Computed values

compound & space group & method & shear modulus G [GPa] & E [GPa] \\
\hline
KCa11Sb6 & #129 & r2SCAN+rVV10 & 25 & 61 \\
YNiF5 & C2/c & r2SCAN & 39 & 103 \\